Crystal, Symmetry, Case, Functional, Remark, Result
amorphous In-Ga-Zn oxide (In:Ga:Zn = 3:2:1), -, "O atom (bonded to 2 Ga and 2 Zn; 3.02 Å from the defect) at interstitial H (charge -1; as a hydroxyl; nearest metals Zn at 2.6 Å, Ga at 2.6 Å, In at 2.8 Å, Ga at 2.9 Å and Zn at 3.3 Å)", DFT (r2SCAN), "not checked against measurements; a learned potential made the glass; metals trap two of the electrons, and in HSE06 such forms are almost never as stable as charge +1; includes a lasting rearrangement of the glass; without the cell's charged background, about 0.2 eV higher per unit of positive charge; with the core hole its sign may differ", "initial-state O 1s binding energy relative to the average for oxygen in the defect-free film 0.47 eV; O 1s BE shift (initial state only, same atom, defective minus pristine) 0.03 eV"
Mo(110) surface with a 1/2 ML (2×1) oxygen overlayer in threefold sites, -, "C atom (bonded to 2 H and 2 C; C-C 1.52 to 1.53 Å) of intact adsorbed HexSH, coverage 0.89 per nm²", RPBE ΔSCF on r²SCAN+rVV10 geometries, "its lab check passed, but had no case like this; at best metastable, as a reacted form is lower; the hole is probably overscreened in this small cell", "C 1s binding energy (referenced to the Fermi level, calibrated to one measured line) 285.53 eV"
amorphous 5:1:3 indium-gallium-zinc oxide, -, "O atom (bonded to 1 Ga and 2 Zn; 2.49 Å from the defect) at interstitial H (charge +1; as a hydroxyl; nearest metals Zn at 2.4 Å, In at 2.7 Å, Ga at 2.8 Å, In at 2.8 Å and Zn at 3.0 Å)", DFT (r2SCAN), "not checked against measurements; a learned potential made the glass; without the cell's charged background, about 0.2 eV higher per unit of positive charge; with the core hole its sign may differ", "initial-state O 1s binding energy relative to the average for oxygen in the defect-free film 0.84 eV; O 1s BE shift (initial state only, same atom, defective minus pristine) 0.16 eV"
"Ge(100)-p(2×2) (bare surface, buckled dimers)", -, "GeCl4 adsorbed, 1.28 nm² cell, gas at 10 Pa", transition-state theory on optB88-vdW//r²SCAN+rVV10, not checked against measurements, "log10 of the equilibrium fractional coverage by the intact molecule at 250 °C, ignoring reactions -7.2"
Sc7P3, P63mc, -, r²SCAN+rVV10//rev-vdW-DF2, "not checked against measurements; counts from a magnetic state of an element, which rev-vdW-DF2 finds nonmagnetic", "Δ_fH at T = 298 K, harmonic, referenced to Sc(s) + black P -1.088 eV per atom"
nitrogen incorporated in place of oxygen in a low-density amorphous InGaZnO4 network (mass density 5.53 g/cm³), -, "at an O site originally bonded to Ga at 1.86 Å, Zn at 1.94 Å, In at 2.32 Å, In at 2.40 Å, Fermi level at the conduction band minimum, against ½N2 and ½O2", HISS, "a learned potential made the glass; not checked against measurements, and a related check on crystals missed; one site in one model", formation energy in charge state +1 6.70 eV; formation energy in charge state -1 3.71 eV
S diffusion along the Σ5 (210)[001] symmetric tilt grain boundary in fcc Cu, -, -, DFT (r2SCAN), this method missed its lab check, "substitutional S energy relative to the most stable S site there 0.00 eV; relative energy of the substitutional S–vacancy pair on Cu sites, referenced to the most stable S state there 0.41 eV; excess energy of interstitial or interstitialcy S over the most favorable S state there 0.35 eV"
an adatom of S on free-standing monolayer GeS (puckered), -, -, rev-vdW-DF2, the same atoms are lower as another defect; such values missed their lab check, charge-state transition level (−1/−2) referenced to the VBM 1.80 eV; charge-state transition level (−1/−2) under the CBM -0.15 eV; charge-state transition energy E(-1/-2) on the absolute vacuum scale -3.35 eV
amorphous SiO2 film surface with an areal OH density of 4.1/nm², -, "reaction O-H* + RuCpEt(CO)2 → O-RuEt(CO)2* + CpH (RuCpEt(CO)2 = dicarbonyl(cyclopentadienyl)(ethyl)ruthenium), 1.45 nm² cell, gas at 10 Pa", transition-state theory on ωB97M-V//r²SCAN+rVV10, r2SCAN+rVV10 missed its lab check on sticking probabilities; one patch of a glass that a learned potential made; the adsorbed and transition states count from slightly different forms of the surface; the reference surface relaxed to a lower form; the slab has a lower form; with estimated vibrations, log10 of the forward rate constant from the adsorbed state (s⁻¹) at 250 °C -0.7
gaseous WSF2, -, name: difluorosulfidotungsten, ωB97X-D3(BJ), -, Hirshfeld charge of the tungsten atom 0.50 e; Hirshfeld charge of the sulfur atom -0.16 e; Hirshfeld charge on each F atom -0.17 e
Si(001)-2×1 with all other surface sites capped by H, -, "band of the rock of SiH2 bonded to C and Cl (mixed with the antisymmetric Si-C stretch of C bonded to four Si; skeletal bend at Si bonded to C, Cl and two Si; one mode per cell) at the reacting site after the step SiH2Cl2(g) → SiH2Cl* + Cl* (at the two atoms of one dimer (bare Si and bare C)), 2.4 nm² cell", DFT (PBEsol), the product may have lower forms, ν̃_harm 615 cm^-1
bare RuAl(110), -, "C atom (in C12H13Ru; bonded to H, 2 C and Ru; one of 5 alike) of reacted (benzene)(1,3-cyclohexadiene)ruthenium (split into C12H13Ru (on Al and Ru) and H (on Ru)), coverage 1.00 per nm²", RPBE ΔSCF on r²SCAN+rVV10 geometries, not checked against measurements; other products may be lower, "core-level C 1s binding-energy shift (relative to C bonded to H, 2 C and Ru in gaseous Ru(C6H6)(chd), 1.42, 1.42 and 2.21 Å from its heavy neighbours, after adding the adsorbate-free surface's work function) -1.32 eV"
OH adsorbed on bare InP(110), -, "coverage 0.68 per nm², intact", ωB97M-V//r²SCAN+rVV10, the same calculation in r2SCAN+rVV10 missed its lab check, adsorption energy (negative if bound) -2.02 eV
alpha-Al2O3, R-3c, "nitrogen interstitial (N_{i}), charge 0, spin 1/2, about C1 symmetry, nucleus: Al with 5 O at 1.80 to 2.00 Å and 1 N at 2.04 Å, 2.04 Å from the atom with the most spin", hybrid DFT (HSE06), -, aluminum-27 nuclear quadrupole coupling eQV_zz/h -3.74 MHz; η_EFG 0.36; net spin within the atom's Voronoi cell 0.029 electrons; N_s↑ − N_s↓ in the atom's PAW sphere 0.005 electrons; p contribution to the site's PAW-sphere spin magnetisation 0.012 electrons; d-projected spin magnetization within the atom's PAW sphere 0.008 electrons
CH3CH(CH3)N on the mixed nickel/silicon-terminated NiSi (111) surface, -, -, rev-vdW-DF2, -, Bader charge on the adsorbate (net) -1.45 e; ΔΦ_ads at an area of 1.16 nm² per adsorbate -0.38 eV; maximum harmonic vibrational wavenumber of the adsorbate 3017 cm^-1
monoclinic HfO2, P21/c, "vanadium (V, which isn't a vacancy) on Hf's site, net spin 1 μB at charge +2 and 0 μB at charge +1", HISS, the same atoms are lower as another defect, "generalized coordinate change ΔQ, charge states +2/+1 3.30 amu^½ Å; largest atomic displacement between the +2 and +1 charge states 0.17 Å"